Task: estimate the PBEsol result for the neutral v_Si defect (10-fold site) in NiTiSi4 [R-3m] (24-atom cell).
Answer: density of states within about 0.4 eV of the Fermi energy 0.353 states/eV per atom

Q: What does LDA give for a sheet of Hf3S5Te [Cm] (1 layer)?
A: The work function is 5.22 eV.